Simulation summary

We ran r2SCAN ΔSCF on r2SCAN+rVV10 geometries on a Cl atom (bonded to 3 Ru of the surface; one of 3 alike) of reacted GeCl4 (split into ClGe (on Ru) and 3 × Cl (on Ru)) on uncovered (0001) face of ruthenium (surface coverage 0.99 nm⁻²) (remark: not checked against measurements; other products may be lower) and found that its BE(Cl 2p3/2) + Φ(adsorbate-free surface) − BE(Cl 2p3/2, Cl bonded to Ge in GeCl4 gas) is -2.69 eV, its Cl 2p3/2 initial-state shift vs. Ge-bound Cl in GeCl4(g), adsorbate-free surface work function added is 0.45 eV and its final-state effect on the Cl 2p3/2 core-electron binding energy shift from Cl bonded to Ge in gaseous GeCl4, with energy scales aligned by adding the adsorbate-free surface's work function is -3.14 eV. When a Cl atom (in Cl3HTa; bonded to Ta; Cl-Ta 2.35 Å; one of 2 alike) of the adsorbed product of the step O-TaCl4* + SiH4 → O-TaHCl3* + SiH3Cl (earlier: TaCl5 binds at O-H and loses Cl as HCl) on silanol-terminated SiO2 (α-cristobalite, (101) face) with 4.9 single ≡Si–OH sites per nm² (surface coverage 0.61 nm⁻²) is calculated with PBEsol ΔSCF on r2SCAN+rVV10 geometries (remark: not checked against measurements; the product may have lower forms), the ΔBE(Cl 2p3/2) relative to the site-averaged value for Cl bonded to Ta in gas-phase TaCl5 is -1.04 eV. When a Cl atom (in Cl3MoO; bonded to Mo, and to Ni of the surface; one of 2 alike) of reacted MoOCl4 (split into Cl3MoO (on Ni and Si) and Cl (on Si)) on bare NiSi(010), in the setting Pnma, whose b is the shortest axis (coverage 0.89 per nm²) is calculated with PBEsol ΔSCF on r2SCAN+rVV10 geometries (remark: not checked against measurements; the thin slab distorts; the surface is metastable, as it has a lower form; other products may be lower), the BE(Cl 2p3/2) + Φ(adsorbate-free surface) − BE(Cl 2p3/2, Cl bonded to Mo in MoOCl4 gas) is -2.86 eV. We ran PBEsol ΔSCF on r2SCAN+rVV10 geometries on a Cl atom (bonded to Mo, and to Al of the surface; one of 2 alike) of intact adsorbed MoO2Cl2 on bare NiAl(110) (coverage 1.08 per nm²) (remark: not checked against measurements) and found that its BE(Cl 2p3/2) + Φ(adsorbate-free surface) − BE(Cl 2p3/2, Cl bonded to Mo in MoO2Cl2 gas) is -3.19 eV. We ran r2SCAN ΔSCF on r2SCAN+rVV10 geometries on a Cl atom (in Cl2Si; bonded to Si, and to Ru of the surface) of reacted SiCl4 (split into Cl2Si (on Ru) and 2 × Cl (on Al and Ru)) on clean RuAl(110) slab (surface coverage 1.00 nm⁻²) (remark: not checked against measurements; other products may be lower) and found that its BE(Cl 2p3/2) + Φ(adsorbate-free surface) − BE(Cl 2p3/2, Cl bonded to Si in SiCl4 gas) is -2.70 eV, its Cl 2p3/2 initial-state shift vs. Si-bound Cl in SiCl4(g), adsorbate-free surface work function added is 0.22 eV and its final-state effect on the Cl 2p3/2 core-electron binding energy shift from Cl bonded to Si in gaseous SiCl4, with energy scales aligned by adding the adsorbate-free surface's work function is -2.92 eV. When a Cl atom (bonded to Ta; Cl-Ta 2.35 Å) of intact adsorbed TaCl5 on a-InGaZnO4 (6.9 OH/nm²) (surface coverage 0.86 nm⁻²) is calculated with r2SCAN ΔSCF on r2SCAN+rVV10 geometries (remark: not checked against measurements; one small patch, and a learned potential made the glass; the surface is metastable, as it has a lower form; at best metastable, as a reacted form is lower; a bond of the surface opens), the Cl 2p3/2 core-level shift relative to Cl bonded to Ta in gas-phase TaCl5 (heavy-atom neighbor at 2.27 Å) is -3.27 eV, the initial-state part of the Cl 2p3/2 shift (relative to Cl bonded to Ta in gaseous TaCl5, 2.27 Å from its heavy neighbour) is -2.32 eV and the final-state (screening) part of the Cl 2p3/2 shift (relative to Cl bonded to Ta in gaseous TaCl5, 2.27 Å from its heavy neighbour) is -0.95 eV. We ran HSE06 ΔSCF on r2SCAN+rVV10 geometries on a Cl atom (in Cl4Mo; bonded to Mo, and to Hf of the surface; Cl-Mo 2.50 Å, Cl-surface Hf 2.68 Å; one of 2 alike) of the adsorbed product of the step O-H* + MoCl5 → O-MoCl4* + HCl on OH-terminated m-HfO2(-111) (terminal OH: 2.3 nm⁻², bridging OH: 2.3 nm⁻²) (surface coverage 0.76 nm⁻²) (remark: not checked against measurements; the product may have lower forms) and found that its Cl 2p3/2 core-electron binding energy shift (ΔCEBE) relative to Cl bound to H in an isolated HCl molecule is -3.62 eV. When a Cl atom (bonded to 3 Ir of the surface) of reacted SiMe2Cl2 (split into C2H6ClSi (on Ir) and Cl (on Ir)) on uncovered (111) face of iridium (surface coverage 0.98 nm⁻²) is calculated with PBEsol ΔSCF on r2SCAN+rVV10 geometries (remark: not checked against measurements; other products may be lower), the core-level Cl 2p3/2 binding-energy shift (relative to Cl bonded to Si in gaseous SiMe2Cl2, after adding the adsorbate-free surface's work function) is -1.25 eV. When a Cl atom (in Cl4Ta; bonded to Ta; one of 2 alike) of reacted TaCl5 (split into Cl4Ta (on Mo and O) and Cl (on Mo)) on Mo(110)-(2×1) with 0.5 ML of O in threefold hollow sites (surface coverage 0.89 nm⁻²) is calculated with PBEsol ΔSCF on r2SCAN+rVV10 geometries (remark: not checked against measurements; other products may be lower), the Cl 2p3/2 binding energy shift relative to the average over inequivalent Cl atoms bonded to Ta in gas-phase TaCl5, with the adsorbate-free surface's work function added is -2.32 eV. When a Cl atom (bonded to Ta, and to Al of the surface; Cl-Ta 2.72 Å, Cl-surface Al 2.31 Å) of intact adsorbed TaCl5 on amorphous Al2O3 surface with F at an areal density of 7.2 atoms/nm² (surface coverage 0.90 nm⁻²) is calculated with PBEsol ΔSCF on r2SCAN+rVV10 geometries (remark: not checked against measurements; one small patch, and a learned potential made the glass; the surface is metastable, as it has a lower form; a bond of the surface opens), the Cl 2p3/2 core-level shift relative to Cl bonded to Ta in gas-phase TaCl5 (heavy-atom neighbor at 2.32 Å) is -0.29 eV. When a Cl atom (bonded to Zr, and to Mg of the surface; one of 4 alike) of intact adsorbed ZrCl4 on clean MgO(100) slab (surface coverage 0.71 nm⁻²) is calculated with HSE06 ΔSCF on r2SCAN+rVV10 geometries (remark: not checked against measurements; a bond of the surface opens), the Cl 2p3/2 core-electron binding energy shift (ΔCEBE) relative to Cl bound to Zr in an isolated ZrCl4 molecule is -2.61 eV. When a Cl atom (in Cl3Hf; bonded to Hf; accepting an H bond from N; one of 3 alike) of the adsorbed product of the step N-H* + HfCl4 → N-HfCl3* + HCl on AlN(10-10), with one NH2 on each top Al and one H on each top N (coverage 1.08 per nm²) is calculated with HSE06 ΔSCF on r2SCAN+rVV10 geometries (remark: not checked against measurements; the product may have lower forms), the Cl 2p3/2 core-electron binding energy shift (ΔCEBE) relative to Cl bound to Hf in an isolated HfCl4 molecule is -3.40 eV. We ran r2SCAN ΔSCF on r2SCAN+rVV10 geometries on a Cl atom (in ClMoO2; bonded to Mo) of the adsorbed product of the step MoO2Cl2 → MoO2Cl* + Cl* on clean monoclinic ZrO2(-111) slab (surface coverage 0.75 nm⁻²) (remark: not checked against measurements; the product may have lower forms) and found that its Cl 2p3/2 core-electron binding energy shift (ΔCEBE) relative to Cl bound to Mo in an isolated MoO2Cl2 molecule is -1.88 eV, its Cl 2p3/2 BE shift, initial-state part (reference: Cl bonded to Mo in gas-phase MoO2Cl2) is -0.52 eV and its final-state contribution to the Cl 2p3/2 core-level shift relative to Cl bonded to Mo in gas-phase MoO2Cl2 is -1.36 eV. When a Cl atom (in Cl2Ge; bonded to Ge, and to Si of the surface; one of 2 alike) of reacted GeCl4 (split into Cl2Ge (on Si) and 2 × Cl (on Si)) on bare Si(100), with buckled dimers (p(2×2)) (coverage 0.85 per nm²) is calculated with r2SCAN ΔSCF on r2SCAN+rVV10 geometries (remark: not checked against measurements; other products may be lower), the Cl 2p3/2 core-electron binding energy shift (ΔCEBE) relative to Cl bound to Ge in an isolated GeCl4 molecule is -1.96 eV, the Cl 2p3/2 BE shift, initial-state part (reference: Cl bonded to Ge in gas-phase GeCl4) is 0.47 eV and the final-state contribution to the Cl 2p3/2 core-level shift relative to Cl bonded to Ge in gas-phase GeCl4 is -2.43 eV. We ran PBEsol ΔSCF on r2SCAN+rVV10 geometries on a Cl atom (in BCl2; bonded to B) of reacted BCl3 (split into BCl2 (on Co and Si) and Cl (on Co and Si)) on clean CoSi2(111) with the surface stacking sequence Si/Co/Si (surface coverage 0.91 nm⁻²) (remark: not checked against measurements; other products may be lower) and found that its BE(Cl 2p3/2) + Φ(adsorbate-free surface) − BE(Cl 2p3/2, Cl bonded to B in BCl3 gas) is -2.60 eV. When a Cl atom (bonded to Si) of intact adsorbed SiCl4 on bare β-Si3N4(0001) (coverage 0.67 per nm²) is calculated with PBEsol ΔSCF on r2SCAN+rVV10 geometries (remark: not checked against measurements; the surface is metastable, as it has a lower form; at best metastable, as a reacted form is lower; less sure, as electrons probably drifted into a level that the hole pulls down), the Cl 2p3/2 core-electron binding energy shift (ΔCEBE) relative to Cl bound to Si in an isolated SiCl4 molecule is -0.89 eV. When a Cl atom (in Cl4Ta; bonded to Ta, and to W of the surface; one of 3 alike) of reacted TaCl5 (split into Cl4Ta (on W) and Cl (on W)) on bare W(110) (coverage 0.88 per nm²) is calculated with RPBE ΔSCF on r2SCAN+rVV10 geometries (remark: not checked against measurements; other products may be lower), the Cl 2p3/2 binding energy shift relative to the average over inequivalent Cl atoms bonded to Ta in gas-phase TaCl5, with the adsorbate-free surface's work function added is -2.18 eV. We ran HSE06 ΔSCF on r2SCAN+rVV10 geometries on a Cl atom (bonded to Ti of the surface) of the adsorbed product of the step MoO2Cl* → MoO2* + Cl* (earlier: MoO2Cl2 dissociates at its bond to Cl) on clean anatase TiO2(101) (surface coverage 0.86 nm⁻²) (remark: not checked against measurements; the product may have lower forms) and found that its Cl 2p3/2 core-electron binding energy shift (ΔCEBE) relative to Cl bound to Mo in an isolated MoO2Cl2 molecule is -3.45 eV. We ran PBEsol ΔSCF on r2SCAN+rVV10 geometries on a Cl atom (in ClSn; bonded to Sn, and to 2 Cu of the surface) of reacted SnCl4 (split into Cl2Sn (on Cu) and 2 × Cl (on Cu)) on uncovered (111) face of copper (surface coverage 1.14 nm⁻²) (remark: not checked against measurements; other products may be lower) and found that its BE(Cl 2p3/2) + Φ(adsorbate-free surface) − BE(Cl 2p3/2, Cl bonded to Sn in SnCl4 gas) is -2.99 eV. We ran RPBE ΔSCF on r2SCAN+rVV10 geometries on a Cl atom (in ClMoO2; bonded to Mo, and to Pd of the surface) of the adsorbed product of the step MoO2Cl2 → MoO2Cl* + Cl* on bare Pd(111) (coverage 0.95 per nm²) (remark: not checked against measurements; the product may have lower forms) and found that its BE(Cl 2p3/2) + Φ(adsorbate-free surface) − BE(Cl 2p3/2, Cl bonded to Mo in MoO2Cl2 gas) is -2.88 eV. We ran r2SCAN ΔSCF on r2SCAN+rVV10 geometries on a Cl atom (in Cl2MoO; bonded to Mo) of the adsorbed product of the step MoO2Cl2 → MoOCl2* + O* on uncovered (111) face of aluminum (surface coverage 0.91 nm⁻²) (remark: not checked against measurements; the product may have lower forms) and found that its BE(Cl 2p3/2) + Φ(adsorbate-free surface) − BE(Cl 2p3/2, Cl bonded to Mo in MoO2Cl2 gas) is -4.33 eV, its Cl 2p3/2 initial-state shift vs. Mo-bound Cl in MoO2Cl2(g), adsorbate-free surface work function added is -1.72 eV and its final-state effect on the Cl 2p3/2 core-electron binding energy shift from Cl bonded to Mo in gaseous MoO2Cl2, with energy scales aligned by adding the adsorbate-free surface's work function is -2.61 eV. When a Cl atom (bonded to Al; one of 3 alike) of intact adsorbed AlCl3 on (2×1)-reconstructed Si0.5Ge0.5(100) with each dimer atom capped by a single H (surface coverage 0.82 nm⁻²) is calculated with r2SCAN ΔSCF on r2SCAN+rVV10 geometries (remark: not checked against measurements; one random arrangement of the alloy), the Cl 2p3/2 core-electron binding energy shift (ΔCEBE) relative to Cl bound to Al in an isolated AlCl3 molecule is -2.60 eV, the Cl 2p3/2 BE shift, initial-state part (reference: Cl bonded to Al in gas-phase AlCl3) is -0.99 eV and the final-state contribution to the Cl 2p3/2 core-level shift relative to Cl bonded to Al in gas-phase AlCl3 is -1.61 eV. When a Cl atom (bonded to Ta, and to 2 Rh of the surface; one of 2 alike) of intact adsorbed TaCl5 on uncovered (111) face of rhodium (surface coverage 1.01 nm⁻²) is calculated with PBEsol ΔSCF on r2SCAN+rVV10 geometries (remark: not checked against measurements), the Cl 2p3/2 core-electron binding energy (CEBE) shift vs. isolated TaCl5 (Cl attached to Ta, 2.32 Å from the adjacent heavy atom), with the work function of the surface without adsorbate added is -1.48 eV. We ran PBEsol ΔSCF on r2SCAN+rVV10 geometries on a Cl atom (bonded to 3 Zn of the surface) of reacted MoO2Cl2 (split into ClMoO2 (on F, O and Zn) and Cl (on Zn)) on fluorinated wurtzite ZnO(10-10), with 11.9 F per nm² (surface coverage 0.75 nm⁻²) (remark: not checked against measurements; the surface is metastable, as it has a lower form; other products may be lower) and found that its Cl 2p3/2 core-electron binding energy shift (ΔCEBE) relative to Cl bound to Mo in an isolated MoO2Cl2 molecule is -0.74 eV.